GaAlS3(010) (C2/m, #12), 3.6 Å thick layer
functional: DFT-PBEsol
ionization energy: 5.7 eV

B2 ruthenium aluminide(110), 4.2 Å thick layer
functional: DFT-PBE
work function: 4.7 eV

Zn5Se4Te(11-20) (R3m, #160), 8.0 Å thick layer
functional: DFT-PBEsol
ionization energy: 5.6 eV

CaCdI4 (P2/m), sheet, 4 layers
functional: HSEsol
calculated band gap: 3.2 eV

NiCu (P-6m2), (11-20) surface, 6.2 Å film
functional: DFT-PBEsol
surface energy: 2.3 J/m2

O3-potassium chromium disulfide, Sr_K defect, 14.3% Sr doping
functional: DFT-PBEsol
remark: doubtful: the moment doesn't fit the electron count, so bands are partly filled on this k-mesh
calculated widest gap near the Fermi level: 0.721 eV
calculated gap between filled and empty levels: 0.000 eV

PbSnSSe (Pmm2), Cl substituting for Se, 1 in 8
functional: DFT-PBEsol
remark: doubtful: it includes the strain energy of another functional's geometry
substitution energy: -0.2 eV

Fe6PtPd (P4/mmm, #123), Cr_Fe defect (site 2 of 2), sublattice concentration 1/24
functional: DFT-PBEsol
remark: doubtful
lattice constant a: 5.187 Å
lattice constant c: 3.668 Å
mean distance from the doped site to its 12 nearest neighbours: 2.574 Å
change in volume per atom: -0.377 %

GaAlB2N4 (Cm)
functional: DFT-PBEsol
volume: 8 Å³/atom

In3GaTe4(100) (I-42m, #121), 4.1 Å thick layer
functional: DFT-r2SCAN
calculated band gap: 0.9 eV

Hf3SSe2Te3 (Cm, #8), atomically thin sheet, layer number N = 1
functional: rev-vdW-DF2
remark: doubtful: it includes the strain energy of another functional's geometry
formation energy: -1.0 eV/atom

CuAu-type InGaP2, F_i^{×} defect, 32-atom host supercell, chemical potentials taken from the elemental phases
functional: SevenNet-0 (machine-learned potential)
formation energy: -1.1 eV

HfZrTa2Se8 (P2/m, #10)
functional: r2SCAN+D3(BJ)
lattice constant a: 6.280 Å
lattice constant b: 3.605 Å
lattice constant c: 12.44 Å
β of the conventional cell: 90.19 °

CuInSSe(11-20) (R3m, #160), 4.0 Å thick layer
functional: DFT-PBE
electron affinity: 4.1 eV

1T-tin diselenide (P-3m1, #164), atomically thin sheet, 4-layer
functional: PBE+D3(BJ)
electron affinity: 5.3 eV
experimental value: SnSe2 (P-3m1): electron affinity = 5.18 eV (n-type)

antifluorite Rb2Te (Fm-3m), P substituting for Te, 1 in 8
functional: DFT-r2SCAN
net spin moment of the cell: 1.001 μB
largest spin moment on one atom: 0.346 μB

HfVSe4 (P2/m, #10), atomically thin sheet, layer number N = 1
functional: DFT-PBE
remark: doubtful: it includes the strain energy of another functional's geometry
formation energy: -1.0 eV/atom

α-tin monoxide, In_Sn defect, sublattice concentration 1/16
functional: PBE+D3(BJ)
substitution energy: 0.5 eV

B2 PdAl (Pm-3m)
functional: DFT-PBE
volume: 15 Å³/atom

ZnTe (F-43m), neutral Zn vacancy, 32-atom cell
functional: DFT-r2SCAN
mean outward shift of the defect site's first shell of neighbours: -0.151 Å
largest shift of a host atom: 0.151 Å

Cd3SeTe2 (P3m1), neutral Se vacancy, 24-atom cell
functional: HSE06@PBE
calculated widest gap near the Fermi level: 1.377 eV
calculated gap between filled and empty levels: 1.377 eV

MgPb(11-20) (R-3m, #166), 8.9 Å thick layer
functional: WC
work function: 3.7 eV

Zn2SSe (R3m, #160)
functional: DFT (LDA)
calculated widest gap near the Fermi level: 1.253 eV
calculated gap between filled and empty levels: 1.253 eV

niobium disulfide (NbS2), atomically thin sheet
functional: DFT-r2SCAN
work function: 6.2 eV

lead(II) oxide (PbO) (P4/nmm, #129)
functional: DFT (LDA)
remark: doubtful: it includes the strain energy of another functional's geometry
formation energy: -1.3 eV/atom
experimental value: formation enthalpy = -219 kJ/mol (litharge (red), 298.15 K)

SnGeSSe (Pmc2_1, #26), atomically thin sheet, layer number N = 1
functional: DFT (LDA)
hole mass (harmonic mean over directions): 0.343 m_e

GaNbC2 (P63mc), (10-10) surface, 5.9 Å film
functional: DFT-PBE
ionization energy: 3.6 eV

SiGeO4(010) (Cmmm, #65), 9.3 Å thick layer
functional: HSE06@PBE
electron affinity: 5.3 eV

L12 ScIn3(111), 10.3 Å thick layer
functional: DFT-PBEsol
surface energy: 0.7 J/m2

alpha-zirconium(11-20) (P6_3/mmc, #194), 9.7 Å thick layer
functional: DFT-PBE
mean distance to the nearest neighbour: 3.060 Å
distance between the film's outermost nuclei: 7.796 Å
shortest distance between two atoms: 3.042 Å

ZrO2 (P42/nmc), (100) surface, 7.2 Å film
functional: HSE06@PBE
calculated band gap: 5.4 eV
experimental value: bulk ZrO2 (tetragonal, P42/nmc): band gap = 5.8 eV

Hf2TiSiO8 (I-4m2)
functional: DFT-PBE
static dielectric constant: 18